Simulation summary

[PET-OMAD-S (machine-learned potential)] Sc3Sn3Si2 [P-62m, #189] (remark: doubtful: the cell and its end members may not have kept one structure): energy of mixing from Sc3Si5 and Sc3Sn5 in the P-62m structure = 31.65 meV/atom